electron-impact ion-pair formation from gas-phase PO$_2$I giving POI⁺ and O⁻ was studied in r2SCAN-D4//ωB97X-D3(BJ) (remark: not checked against measurements), where its E$_{th}$ (thermochemical, 0 K) equals 13.37 eV. Within ωB97M-V//r2SCAN+rVV10, H$_2$O(ads) on surface-fluorinated wurtzite-structure ZnO(10$\bar{1}$0) with 11.9 F per 100 Å² (intact molecule, surface coverage 0.75 nm^-2) (remark: not checked against measurements; the surface is metastable, as it has a lower form) is found to have an adsorption energy (negative if bound) of -0.75 eV.